Sc$_{2}$RuCu (Fm$\bar{3}$m); PBEsol; density of states within about 0.2 eV of the Fermi level: 0.542 states/eV per atom; mean Fermi velocity: 5.498 10⁵ m/s
Li$_{4}$CdN$_{2}$ (C2/m), (0001) in-plane biaxial strain of -1.2%; r2SCAN (remark: doubtful); extinction coefficient at 589 nm: 0.283